We ran RPBE//r2SCAN+rVV10 on the reaction Ru(acac)2(CO)2 → Ru(acac)2(CO)* + CO* (with further changes of bonds; Ru(acac)2(CO)2 = bis(acetylacetonato)dicarbonylruthenium) on bare TiSi2(001) in the C54 phase (A = 1.57 nm² per cell) (remark: not checked against measurements; other bonds change too; the slab has a lower form) and found that its final-state energy with products adsorbed, relative to reactants at infinite separation is 0.01 eV.
We ran RPBE//rev-vdW-DF2 on the reaction C2H4* → CH2CH* + H* on Ru(0001) precovered with 9.8 CH per nm² (1.02 nm² cell) (remark: not checked against measurements) and found that its ΔE of reaction with adsorbates at infinite separation is -0.28 eV.
We ran rev-vdW-DF2 on the elementary step hfac* + NH3* → H(hfac)* + NH2* over Cu(111) (Hhfac: hexafluoroacetylacetone (enol), hfac: hexafluoroacetylacetonate) (remark: not checked against measurements) and found that its ΔE of reaction with adsorbates at infinite separation is 0.65 eV.
We ran rev-vdW-DF2 on the reaction AlClI3* → AlClI2* + I* on Al-terminated γ-TiAl(110) (remark: this method puts whole depositions too far uphill; a bond is so stretched that an adsorbate may be little more than its pieces) and found that its ΔE of reaction with adsorbates at infinite separation is -0.63 eV.
We ran rev-vdW-DF2//r2SCAN+rVV10 on the reaction F* + Hf(NMe2)4 → NMe2* + HfF(NMe2)3 (Hf(NMe2)4 = tetrakis(dimethylamido)hafnium) on a-Si3N4 (F: 4.3 nm⁻², NH: 4.3 nm⁻²) (A = 1.16 nm² per cell) (remark: not checked against measurements; its edge-sharing tetrahedra may be unusually reactive; one patch of a glass that a learned potential made; the slab has a lower form) and found that its reaction energy between isolated reactants and isolated products is -0.46 eV.
We ran r2SCAN+rVV10//rev-vdW-DF2 on the reaction TiCp(NH)* → Ti(NH)* + (Cp)* on N/Ti-terminated TiN(100) (remark: this method puts whole depositions too far uphill) and found that its ΔE of reaction with adsorbates at infinite separation is 2.13 eV.
When the reaction CHCHCCCH2CHC* → CCHCH2CCCHC* + H* on Ir(111) is calculated with r2SCAN+rVV10//rev-vdW-DF2 (remark: not checked against measurements), the ΔE of reaction with adsorbates at infinite separation is 0.19 eV.
When the reaction HfCp2Me2 → Hf(C5H5)2Me* + Me* (HfCp2Me2 = bis(cyclopentadienyl)dimethylhafnium) at a full inhibitor layer of trimethoxy(propyl)silane (bound by Si(nPr)(OMe)3 → SiC5H13O2* + CH2O* + ½ H2; 2.0 per nm²), less one molecule per cell, on bare W(110) (1.48 nm² cell) is calculated with optB88-vdW//r2SCAN+rVV10 (remark: not checked against measurements; the reference layer relaxed to a lower form), the final-state energy with products adsorbed, relative to reactants at infinite separation is -0.66 eV.